At the PBEsol level, intermetallic NaIn2 in Cmcm shows a net magnetic moment μ of 0.0 μB/atom.

According to rev-vdW-DF2, NaH2S(SeH) in Pmc21 has a net magnetic moment μ of 0.0 μB/atom.

According to r²SCAN, Nb3Pt4Sn4 in Pmm2 has a net magnetic moment μ of 0.0 μB/atom.

According to r²SCAN, intermetallic RbAu3Zn4 in P4/mmm has a net magnetic moment μ of 0.0 μB/atom.